Simulation summary

reduced-density amorphous InGaZnO4 (ρ = 5.24 g cm⁻³), In atom (bonded to 5 O at 2.05 to 2.33 Å), defect-free quenched configuration #3 / LAK on r2SCAN geometries (remark: such values missed their lab check, which had only other elements; a learned potential made the glass; the sign means little, as η is near 1) / quadrupole coupling C_Q of ¹¹⁵In 193 MHz